First-principles data

When IrPtAgO₆ (P3̄1c) (at 600 K) is calculated with r²SCAN, the cubic forces at classical thermal displacements percent of harmonic is 22, the four phonon percent of heat carrying phonons scattering is 13 and the tunnelling percent of conductivity is 9.
When ordered Ga₀.₇₅Al₀.₂₅N (Cm) (at 300 K) is calculated with r²SCAN, the cubic forces at classical thermal displacements percent of harmonic is 14, the four phonon percent of heat carrying phonons scattering is 3 and the tunnelling percent of conductivity is 0.00.